[PBEsol] RaCrS2, (001) thin film, about 9 Å thick (on the ordered crystal's own axes), with Te for the outermost S: electronic density of states near the Fermi level (within about 0.2 eV) = 0.153 states/eV per atom, spin polarisation near the Fermi level = 78.77 %, largest on-site spin moment = 3.367 μB
[r²SCAN] ScPd2Cu, (100) thin film, about 10 Å thick ({110} on the underlying tetragonal axes), with Ag for the outermost Cu: electronic density of states near the Fermi level (within about 0.2 eV) = 0.433 states/eV per atom
[BLYP] Pd8Si2P (No. 12), (110) facet, 7.7 Å film: electronic density of states near the Fermi level (within about 0.2 eV) = 0.398 states/eV per atom
[LDA] Zr6ZnSb2 (No. 189), (10-10) facet, 13.2 Å film: electronic density of states near the Fermi level (within about 0.2 eV) = 1.007 states/eV per atom
[r²SCAN] LaGaAl3 (No. 107): electronic density of states near the Fermi level (within about 0.2 eV) = 0.494 states/eV per atom
[r²SCAN] MgZrNi2, (010) thin film, about 10 Å thick (on the ordered crystal's own axes), with Zn for the outermost Mg: electronic density of states near the Fermi level (within about 0.2 eV) = 0.739 states/eV per atom
[MVS] Mg4Zn3 (P63/m), (10-11) surface, 7.7 Å film: electronic density of states near the Fermi level (within about 0.2 eV) = 0.272 states/eV per atom
[PBEsol] Pd2Au2Ag3 (No. 12): electronic density of states near the Fermi level (within about 0.2 eV) = 0.311 states/eV per atom